B3PW91 predicts that ordered PbTe₀.₂₅S₀.₇₅ (Pm-3m) (remark: doubtful: it includes the strain energy of another functional's geometry) has an energy of mixing from PbS and PbTe in the Fm-3m structure of 75.20 meV/atom.
DFT (PBEsol) predicts that Pb4Te3S (Pm-3m) (remark: doubtful: the cell and its end members may not have kept one structure) has an energy of mixing from PbS and PbTe in the Fm-3m structure of 58.42 meV/atom.
PW91 gives ordered PbTe₀.₅S₀.₅ (P4/mmm) (remark: doubtful: it includes the strain energy of another functional's geometry) an energy of mixing from PbS and PbTe in the Fm-3m structure of 83.54 meV/atom.